- Zr5SnGe2 in Fmmm, substitutional Sb impurity at the Ge site (Sb_Ge), 1 out of 8: GGA-PBEsol substitution energy 0.4 eV
- Nb3B2 in P4/mbm, substitutional Zn impurity at the Nb site (Zn_Nb) (12-fold site), 1 out of 18: r²SCAN substitution energy 1.0 eV